Within HSE06, the (010) surface of BeZnSe2 (Pmc21) (19.8 Å film) is found to have an ionization potential of 6.17 eV.
Within HSE06, the (100) Mg2 N3 Ta1 surface (Cmc2_1, No. 36) (film thickness 5.1 Å) is found to have an ionization potential of 5.22 eV.
Within HSE06, the (001) Cu2 Hf1 S1 Se2 surface (C2/m, No. 12) (film thickness 6.6 Å) is found to have an ionization potential of 4.90 eV.
Within LDA, the (11-20) surface of TlCdAsBr6 (P312) (10.4 Å film) is found to have an ionization potential of 6.82 eV.
the (100) K1 Li1 Te2 Zn1 surface (C2/m, No. 12) (film thickness 6.0 Å) was studied in LDA, where its ionization potential equals 3.79 eV.
A (010)-cut slab of As2 Ga1 K2 Na1 (about 7 Å thick, with rubidium in place of the outermost potassium) was studied in HISS, where its ionization potential equals 2.12 eV.
Within HSE06, the (0001) Cd2 Eu1 Sb2 surface (P-3m1, No. 164) (film thickness 7.4 Å) is found to have an ionization potential of 4.23 eV.
Within r²SCAN, the (0001) α-quartz SiO2 surface (P3_221, No. 154) (film thickness 9.1 Å) is found to have an ionization potential of 8.70 eV. Measurements on SiO2 (amorphous) find an ionisation energy of 9.4 eV.
Within rVV10, a 2D sheet of As1 Cl1 Se1 (C2/m, No. 12) (2L) is found to have an ionization potential of 6.11 eV.
Within HISS, the (010) arsenopyrite-type FeAsSe surface (film thickness 5.8 Å) is found to have an ionization potential of 5.15 eV.
the (010) Bi1 Cl1 O2 Sr1 surface (P2_1/m, No. 11) (film thickness 6.3 Å) was studied in r²SCAN, where its ionization potential equals 5.39 eV.
The (100) surface of Ga3P2As (C2/m) (11.8 Å film) was studied in OFR2, where its ionization potential equals 4.65 eV.
the (010) ordered Cd0.4Zn0.6S surface (Cm, No. 8) (film thickness 7.8 Å) was studied in HSE06, where its ionization potential equals 6.70 eV.
The (010) surface of Fr2Na3Br5 (C2/m) (4.7 Å film) was studied in r²SCAN, where its ionization potential equals 5.72 eV.
A 2D sheet of Pd1 Pt3 Se8 (R-3m, No. 166) (2L) was studied in rVV10, where its ionization potential equals 5.36 eV.
the (10-10) 2H-CuAlO2 surface (film thickness 12.3 Å) was studied in GGA-PBEsol, where its ionization potential equals 4.89 eV.
Within GAM, a 2D sheet of Hf1 Pt1 Se2 Te2 (remark: doubtful) is found to have an ionization potential of 4.71 eV.
Within LDA, a (110)-cut slab of Cd2 Se3 Zn1 (film thickness ca. 8 Å, Miller–Bravais indices {21-30} in the hexagonal parent, S substitution at the outermost Se positions) is found to have an ionization potential of 6.12 eV.
Within r2SCAN+D3(BJ)-ATM, the (100) Ba1 Bi1 F1 Mg1 surface (P4/nmm, No. 129) (film thickness 11.6 Å) is found to have an ionization potential of 3.37 eV.
The (110) surface of GaInAs2 (Pmc21) (3.6 Å film) was studied in sX-LDA, where its ionization potential equals 5.70 eV.
A 2D sheet of Re1 S6 Ta1 W1 was studied in HSE06, where its ionization potential equals 6.16 eV.
Within SCAN, the (010) H1 Lu1 O1 Se1 surface (P2_1/m, No. 11) (film thickness 7.8 Å) is found to have an ionization potential of 5.23 eV.
Within r²SCAN, the (110) Ag1 S1 Se2 Sr1 Y1 surface (Cmcm, No. 63) (film thickness 11.8 Å) is found to have an ionization potential of 5.23 eV.
Within mBEEF, the (100) Ag2 Be1 S4 Sn1 surface (I-42m, No. 121) (film thickness 13.1 Å) is found to have an ionization potential of 5.67 eV.
the (010) Cd1 H1 K2 Sb1 surface (P2_1/m, No. 11) (film thickness 9.6 Å) was studied in r²SCAN, where its ionization potential equals 3.48 eV.
the (11-20) Fr1 O2 Y1 surface (P6_3/mmc, No. 194) (film thickness 5.3 Å) was studied in GGA-PBEsol, where its ionization potential equals 2.81 eV.
Within LDA, the (11-20) Ba1 Nb1 O6 Rh1 surface (P312, No. 149) (film thickness 10.5 Å) is found to have an ionization potential of 5.89 eV.
A (010)-cut slab of Ca1 O3 Zr1 (≈10-Å-thick layer with the outermost Ca substituted by Sr, indices in the ordered crystal's lattice basis) was studied in GGA-PBEsol, where its ionization potential equals 2.56 eV.
the (110) Ba2 Mg1 O6 Se1 surface (Fm-3m, No. 225) (film thickness 5.6 Å) was studied in r2SCAN+D4, where its ionization potential equals 5.47 eV.
Within GAM, the (11-20) Cl1 O3 Tl1 surface (R3m, No. 160) (film thickness 8.9 Å) is found to have an ionization potential of 6.64 eV.
The (100) surface of Cu2InAlS4 (I-42m) (10.8 Å film) was studied in WC, where its ionization potential equals 4.69 eV.
Within r²SCAN, the (001) B1 Cd1 Li1 O3 surface (P-1, No. 2) (film thickness 11.0 Å) is found to have an ionization potential of 6.18 eV.